Compound & Symmetry & Theory & Result \\
\hline
Pt3Ga & R-3m & PBEsol & length of lattice vector a 5.501 Å; lattice parameter c 6.734 Å; density ρ 18.49 g/cc; nearest-neighbor distance averaged over all atoms 2.750 Å; mean Ga–neighbor distance (12 nearest neighbors) 2.750 Å \\
Mg4GeSiO8 & P3m1 & PBEsol & length of lattice vector a 5.968 Å; lattice parameter c 4.871 Å \\